First-principles data

ZnS (P3m1), +1% biaxial strain in the (10-10) plane
functional: r²SCAN
electron effective mass m*: 0.19 m0
experiment: unstrained ZnS (phase not stated): electron mass 0.27 m_e (300 K, zincblende and wurtzite not distinguished)

InP, +2.25% shear strain between [001] and [110]
functional: optB86b-vdW
electron effective mass m*: 0.04 m0
experiment: unstrained InP (zincblende, F-43m): electron mass 0.077 m_e (300 K)